Computed values

Calculations on the (111) Co3 Ga16 Gd4 surface (P4/mmm) with r²SCAN yield a specific surface energy of 1.30 J/m2.
With r²SCAN, we obtain for Dy6TlSi2 (Immm) (remark: 4f moments left out) a magnetic moment per atom of 0.04 μB/atom.
With Boltzmann equation in r²SCAN, we obtain for Ga2 O7 Si2 (C2/c) (temperature: 300, grain: 50) an average κL at room temperature (BTE, r2SCAN) of 12.80 W/mK, a mean phonon Γ/ω at room temperature (r2SCAN BTE) of 1.23 %, a wave-like tunneling fraction of the lattice thermal conductivity at room temperature from the Boltzmann transport equation with r2SCAN of 3.02 % and a direction-averaged κL (r2SCAN, 300 K, 50 nm grains) of 5 W/mK.
Calculations on Rh1 S4 V2 (C2/m) with r²SCAN yield a ΔHf of -1.03 eV/atom.
With r²SCAN, we obtain for NdRu2B2 (Fddd) a volume of 14.8 Å³/atom.
With r²SCAN+rVV10, we obtain for the (10-11) surface of kotulskite (PdTe) (P63/mmc) a specific surface energy of 0.63 J/m2.
With r²SCAN, we obtain for Fe1 Si2 Y2 (C2/m) a maximum local magnetic moment of 2.41 μB, a Js of 0.00 T, an abs(P(EF)) of 0.00 % and an energy by which FM order is favored over the best competing order of -73 meV per magnetic atom.
Calculations on Ir2 Sr1 Ta2 (I4/mmm) with r²SCAN yield a crystal density of 13.02 g/cm^3, a ΔE vs. competing phases of -12 meV/atom, a cohesive energy Ec of 6.90 eV/atom and a total DOS at the Fermi energy of 0.55 per eV per atom.